First-principles data

bare Ru(0001) versus methylated amorphous SiO2 (a model of SiOCH), with 2.8 Si-CH3 and 1.4 OH per nm², initial uptake of bis(ethylcyclopentadienyl)ruthenium after the inhibitor 1,3-dimethylimidazol-2-ylidene (100 Pa; a layer with a one-molecule gap in each cell wherever it stays), precursor at 10 Pa / transition-state theory on r2SCAN+rVV10 (no better than guessing on published processes) (remark: this method missed its lab check on sticking probabilities; first steps on ideal surfaces, not a film's selectivity; one patch of a glass that a learned potential made; the limits are for a further step that takes 1 s or no time; the slab may have a lower form; this approach missed its lab check on selectivity; uptake on Ru(0001) is rough; uptake on SiOCH may be too high) / lower limit of log10 of the uptake-rate ratio Ru(0001)/SiOCH at 150 °C: 16.1 / upper limit of log10(R_Ru(0001)/R_SiOCH) for uptake at 150 °C: 20.0